Computed values

SiHCl₃ adsorbed on bare bixbyite-structured Y₂O₃(111), non-dissociative adsorption, θ = 0.52 nm⁻² | r2SCAN+rVV10 (remark: at best metastable, as a reacted form is lower in r2SCAN+rVV10) | shortest bond from adsorbate Cl to surface Y 2.85 Å | shortest bond from adsorbate H to surface Y 2.32 Å | shortest bond from adsorbate Si to surface O 1.66 Å | largest change in Si-Cl bond length on adsorption 0.258 Å | largest change in Si-H bond length on adsorption 0.097 Å